PBEsol run on W3MoGeSi7 (space group Cm), +1.2% biaxial strain in the (001) plane finished: density of states within about 0.4 eV of the Fermi level = 0.146 states/eV per atom, energy relative to the unstrained cell = 6.107 meV/atom, mean in-plane stress, positive in tension = 5.971 GPa
PBEsol run on Mg14MoGa (space group Amm2) finished: density of states within about 0.4 eV of the Fermi level = 0.559 states/eV per atom
PBE+D3(BJ) run on ordered TaW0.5Mo0.5Se4 (space group P3m1), +3% biaxial strain parallel to (0001) (remark: doubtful) finished: density of states within about 0.4 eV of the Fermi level = 0.355 states/eV per atom
PBE run on Ta2W3VC6 (space group Cm) finished: density of states within about 0.4 eV of the Fermi level = 0.535 states/eV per atom
rev-vdW-DF2 run on ordered Si1.5Ge0.5C (space group P3m1) (remark: doubtful: the average over energy may be far from the value at the Fermi level itself, and can even change the other way) finished: density of states within about 0.4 eV of the Fermi level = 0.224 states/eV per atom
PBE run on TaNb2P3 (space group P2/m) finished: density of states within about 0.4 eV of the Fermi level = 0.648 states/eV per atom
PBEsol run on Cu2CoSiS4 (space group I-42m) finished: density of states within about 0.4 eV of the Fermi level = 0.409 states/eV per atom, largest spin moment on one atom = 1.924 μB
LDA run on Ta3Mo3C4 (space group P3m1), +1.6% biaxial strain in the (0001) plane finished: density of states within about 0.4 eV of the Fermi level = 0.479 states/eV per atom
PBE run on HfTiCu2Ge2 (space group I4mm) finished: density of states within about 0.4 eV of the Fermi level = 0.381 states/eV per atom
r2SCAN run on CuInIr4O8 (space group F-43m) finished: density of states within about 0.4 eV of the Fermi level = 0.177 states/eV per atom
LDA run on LiGaIr4O8 (space group F-43m), at the lattice parameters of LiInIr4O8 (remark: doubtful) finished: density of states within about 0.4 eV of the Fermi level = 0.402 states/eV per atom
PBEsol run on Ta6AsP5 (space group P-62m) finished: density of states within about 0.4 eV of the Fermi level = 0.337 states/eV per atom
GFN1-xTB (tight binding) run on LiCuTi4S8 (space group F-43m), +1% strain applied along the [111] axis finished: density of states within about 0.4 eV of the Fermi level = 0.923 states/eV per atom, energy relative to the unstrained cell = 0.508 meV/atom, uniaxial stress, positive in tension = 0.860 GPa
r2SCAN run on Hf4MoTa5Si6 (space group P3) (remark: doubtful: the average over energy may be far from the value at the Fermi level itself, and can even change the other way) finished: density of states within about 0.4 eV of the Fermi level = 0.631 states/eV per atom
LDA run on Mn3SnN (space group R-3m), under biaxial strain of +2.4% in the (0001) plane, other dimensions fixed finished: density of states within about 0.4 eV of the Fermi level = 0.612 states/eV per atom, largest spin moment on one atom = 3.142 μB; vs experimental value: unstrained Mn3SnN (T1 tetragonal (c/a > 1)): ordered moment 3.5 μB (for Mn, Mn(III) site, approximate, preliminary data, neutron diffraction)
PBEsol run on H2InFeSe4 (space group Pm) finished: density of states within about 0.4 eV of the Fermi level = 0.411 states/eV per atom
r2SCAN+rVV10 run on HfWTi2O8 (space group Pm) finished: density of states within about 0.4 eV of the Fermi level = 0.468 states/eV per atom
PBEsol run on Si2CGe (space group P3m1) finished: density of states within about 0.4 eV of the Fermi level = 0.229 states/eV per atom
PBE run on IrCo (space group R-3m) finished: density of states within about 0.4 eV of the Fermi level = 1.258 states/eV per atom, largest spin moment on one atom = 1.502 μB
WC run on Pt4Na7Sb (space group R3) finished: density of states within about 0.4 eV of the Fermi level = 0.321 states/eV per atom
PBE run on LaPt2B (space group P6222) finished: density of states within about 0.4 eV of the Fermi level = 0.327 states/eV per atom
PBEsol run on VMo2N3 (space group P-6m2), +0.8% biaxial strain parallel to (11-20) finished: density of states within about 0.4 eV of the Fermi level = 0.495 states/eV per atom, energy relative to the unstrained cell = 2.700 meV/atom, mean in-plane stress, positive in tension = 6.065 GPa
PBE+D3(BJ) run on WMo2ReS8 (space group P3m1) finished: density of states within about 0.4 eV of the Fermi level = 0.254 states/eV per atom, spin polarisation near the Fermi level = 11.06 %, largest spin moment on one atom = 0.245 μB
PBE run on ZrPb3S4Se4 (space group P3m1) finished: density of states within about 0.4 eV of the Fermi level = 0.407 states/eV per atom